Calculated properties

## MgZrPt2Sb2 (magnesium zirconium platinum antimonide) in I-42d, #122
r2SCAN meta-GGA results
static dielectric constant: 23.0

## TcO3F in P21/c, electrons
r2SCAN+SOC results
highest power factor over relaxation time (300 K): 9.0 ×10¹⁰ W/(m K² s)
highest power factor over relaxation time (600 K): 14 ×10¹⁰ W/(m K² s)
highest power factor over relaxation time (900 K): 15 ×10¹⁰ W/(m K² s)